A loss peak (mostly the symmetric C-H stretch of CH3 bonded to O) in the infrared difference spectrum (after less before, reacting groups only, field normal to the surface, 20 cm-1 line width) of the step O-Hf(OMe)3* → O-HfH(OMe)2* + H2C=O (earlier: Hf(OMe)4 monomer binds at O-H and loses OMe as MeOH) on α-cristobalite SiO2(101) with 4.9 single silanols per nm² (1.6 nm² cell) was studied in r2SCAN+rVV10 (remark: such values missed their lab check in r2SCAN+rVV10; the product may have lower forms), where its harmonic vibrational wavenumber ν̃ equals 2987 cm-1.